Calculated properties

r²SCAN+rVV10 run on low-density a-SiO2, one Ne atom, at one cell's lowest site, centred 3.08 Å from the nearest atom of the undisturbed glass, closest contact Ne to O 3.08 Å, at rest (remark: the glass is a bond-switching model) finished: harmonic wavenumber of the guest with the glass held still (highest mode) = 60 cm-1, harmonic wavenumber of the guest with the glass held still (2nd highest mode) = 40 cm-1